DFT results

formula  symmetry  case  method  IP [eV]
Ag2NbO6Ta  No. 148  (11-20) surface, film thickness 8.2 Å  DFT (LDA)  6.3
hexagonal La2O2S  -  (10-11) surface, film thickness 12.4 Å  DFT-r2SCAN  5.0
InP  -  (110)-cut slab, approx. thickness 10 Å, As instead of the outermost P  r²SCAN+rVV10  5.2
SnPtS2Se2  P2/m  sheet, 2 layers  r²SCAN+rVV10  6.2